Q: What does DFT (r2SCAN) give for the (31-44)-twin boundary in A3-structured Ti (remark: r2SCAN puts another bulk phase lower; may depend on the cell's size)?
A: The radius of the largest interstitial hole, to the nearest nucleus is 2.07 Å.